Simulation summary

When Mn2IrTe6 (P-31m) is calculated with r2SCAN+rVV10, the volume is 25.8 Å³ per atom.

We ran r2SCAN+rVV10 on CsRb2Au3P2 (R-3m, No. 166) and found that its volume is 28.9 Å³ per atom.

When YbInBr4 (P2/m) is calculated with r2SCAN+rVV10, the volume is 32.8 Å³ per atom.

When Zr3WFe8 (R3m) is calculated with r²SCAN, the volume is 14.4 Å³ per atom.

When Ac3NpO6Cl3 (P6_3/m, No. 176) is calculated with r²SCAN, the volume is 18.3 Å³ per atom.

We ran r²SCAN on LaV3O9 (C222_1, No. 20) and found that its volume is 16.2 Å³ per atom.

We ran r²SCAN on Ba2Zn4Sn3Ge (P-4m2, No. 115) and found that its volume is 24.7 Å³ per atom.

When Li2SrSnBr6 (C2/c) is calculated with r2SCAN+rVV10, the volume is 31.5 Å³ per atom.